First-principles data

r2SCAN run on Os in P63/mmc, Ca on Os's site at the I2 stacking fault on (0001) (remark: this method missed its lab check; the reference site may not be converged) finished: change in fault energy per 1% of sites, estimated for a dilute random solid solution = -61.4 mJ/m²